{"compound": "(-111)-oriented monoclinic HfO2 after surface hydroxylation (2.3 × 10¹⁴ terminal and 2.3 × 10¹⁴ bridging OH groups/cm²)", "system": "surface Hf atom (bonded to 6 O and H; 1.6 Å below the adsorbate-free surface's top heavy atom) beside the adsorbed product of the step O-SiH2(NHtBu)* + H2O → O-SiH2(OH)* + tBuNH2 (earlier: SiH2(NHtBu)2 binds at O-H and loses NHtBu as tBuNH2), coverage 0.76 per nm²", "method": "r2SCAN ΔSCF on r2SCAN+rVV10 geometries", "remark": "its lab check passed, but had no case like this; its calibration, in a metal, may not carry over; the product may have lower forms; less sure for a transition metal in a compound", "BE(Hf 4f7/2) relative to E_vac of the surface prior to adsorption (single-line experimental calibration) [eV]": 21.34}